{"formula": "Ta5Zr3N8", "sg": "Amm2, No. 38", "case": "in the Ta5Nb3N8 lattice", "xc": "r2SCAN+SOC", "density of states within about 0.4 eV of the Fermi level [states/eV per atom]": 0.311}
{"formula": "Zr2SeS", "sg": "Ama2", "xc": "optB88-vdW", "density of states within about 0.4 eV of the Fermi level [states/eV per atom]": 0.598}
{"formula": "Fe3W2As", "sg": "P63/mmc, No. 194", "case": "ferromagnetic alignment", "xc": "DFT (LDA)", "density of states within about 0.4 eV of the Fermi level [states/eV per atom]": 1.262, "spin polarisation near the Fermi level [%]": -30.91, "largest spin moment on one atom [μB]": 0.928}
{"formula": "CoPtFeMn", "sg": "Imm2, No. 44", "xc": "PBEsol+SOC", "density of states within about 0.4 eV of the Fermi level [states/eV per atom]": 1.338, "largest spin moment on one atom [μB]": 2.512, "largest orbital moment on one atom, in size [μB]": 0.072}
{"formula": "SrRu2GeAs", "sg": "Cm", "xc": "DFT (PBEsol)", "remark": "doubtful: it relaxed to a cell whose proportions differ from the given one's by over 8%", "density of states within about 0.4 eV of the Fermi level [states/eV per atom]": 0.490, "energy relative to the I4mm order [meV/atom]": 4.927}
{"formula": "Co2MnCrZr2", "sg": "Cmcm, No. 63", "xc": "HSEsol", "density of states within about 0.4 eV of the Fermi level [states/eV per atom]": 0.451, "spin polarisation near the Fermi level [%]": -18.41, "largest spin moment on one atom [μB]": 3.203}
{"formula": "Al8Cu4Np", "sg": "I4/mmm, No. 139", "xc": "DFT (LDA)", "density of states within about 0.4 eV of the Fermi level [states/eV per atom]": 0.705, "spin polarisation near the Fermi level [%]": 58.86, "largest spin moment on one atom [μB]": 3.593}
{"formula": "CrCa2As3", "sg": "P-1, No. 2", "xc": "GAM", "remark": "doubtful: it relaxed to a cell whose proportions differ from the given one's by over 8%", "density of states within about 0.4 eV of the Fermi level [states/eV per atom]": 0.535}